First-principles data

triclinic Pt6AuB3 in #1 was studied in r2SCAN, where its ε′(633 nm) equals -1.2 and its imaginary part of the dielectric constant at a wavelength of 633 nm equals 21.

Within r2SCAN, hexagonal Mg6Cd2Ga in #189 is found to have an ε′(633 nm) of -32 and an imaginary part of the dielectric constant at a wavelength of 633 nm of 27.

rhombohedral MoPd2Au in #166 was studied in r2SCAN, where its ε′(633 nm) equals -8.6 and its imaginary part of the dielectric constant at a wavelength of 633 nm equals 24.

trigonal SrLaCu2Si2 in #164 was studied in r2SCAN, where its ε′(633 nm) equals -2.0 and its imaginary part of the dielectric constant at a wavelength of 633 nm equals 13.

Within r2SCAN, tetragonal Eu2CdZn in #123 is found to have an ε′(633 nm) of -3.1 and an imaginary part of the dielectric constant at a wavelength of 633 nm of 10.

Within r2SCAN, CaCuSb2 in P4/nmm is found to have an ε′(633 nm) of -4.3 and an imaginary part of the dielectric constant at a wavelength of 633 nm of 5.8.

Pd15InBi4 in P4/mmm was studied in r2SCAN, where its ε′(633 nm) equals -9.2 and its imaginary part of the dielectric constant at a wavelength of 633 nm equals 37.

tetragonal MgIn5 in #123 was studied in r2SCAN, where its ε′(633 nm) equals -42 and its imaginary part of the dielectric constant at a wavelength of 633 nm equals 16.

Within r²SCAN+rVV10, tetragonal HoZrSb in #139 is found to have an ε′(633 nm) of 3.3 and an imaginary part of the dielectric constant at a wavelength of 633 nm of 13.

CaLaAu2 in P21/m was studied in r2SCAN, where its ε′(633 nm) equals -6.8 and its imaginary part of the dielectric constant at a wavelength of 633 nm equals 11.

Within r2SCAN, tetragonal LaRuRh2B in #123 is found to have an ε′(633 nm) of 8.8 and an imaginary part of the dielectric constant at a wavelength of 633 nm of 17.

Within r2SCAN, trigonal YCu8Zn3 in #156 is found to have an ε′(633 nm) of -13 and an imaginary part of the dielectric constant at a wavelength of 633 nm of 15.